Computed values

## HfZr2VN4 (space group Cm), +0.75% uniaxial strain along [100]
PBEsol results
net moment: 0.00 μB/atom